SnCdMgS3 [P3m1], +0.5% biaxial strain parallel to (11-20)
functional: DFT-PBEsol
elastic strain energy: 0.389 meV atom⁻¹
average in-plane stress (tensile positive): 0.608 GPa

HgGa2Se2Te2 [C2]
functional: GW (G0W0@HSE06)
calculated E_gap: 1.78 eV

ordered In0.25Ga0.75N [R3m]
functional: DFT-r2SCAN
lowest optical phonon frequency at Γ (imaginary shown as negative): 76.17 cm⁻¹

MgTi2O4 [Fd-3m]
functional: r2SCAN-L
density of electronic states g(E) within roughly 0.4 eV on either side of the Fermi level: 0.622 states/eV per atom